## hydroxylated monoclinic HfO2(-111), with 2.3 terminal OH, 2.3 bridging OH and 2.3 H2O per nm², O atom (bonded to Ru, and to Hf of the surface) of intact adsorbed RuO4, coverage 0.76 per nm²
r2SCAN ΔSCF on r2SCAN+rVV10 geometries results
remark: not checked against measurements; a bond of the surface opens
O 1s binding-energy shift excluding final-state relaxation, relative to O bound to Ru in gaseous RuO$_{4}$: -1.98 eV